First-principles data

SrCaBr3Cl [R3m]
functional: SCAN
remark: doubtful: it includes the strain energy of another functional's geometry
energy of mixing ΔE_mix (reference states: SrCaCl4 and SrCaBr4, both in space group R-3m): 13.02 meV per atom